Computed values

- [Fe(C6H4O2)(OH)(H2O)3](aq), distorted octahedral, sextet, ligand bound by 2 phenolic O; ligand, in any protonation state: catecholate: ωB97M-V/SMD//B3LYP-D4 with no outer waters lowest Wiberg bond order from Fe to the ligand's phenolic O 0.41, highest Wiberg bond order from Fe to the ligand's phenolic O 0.43, Fe-OH bond order (Wiberg) 0.51, lowest Fe–H2O bond order (Wiberg) 0.13, WBI_max(Fe–OH₂) 0.16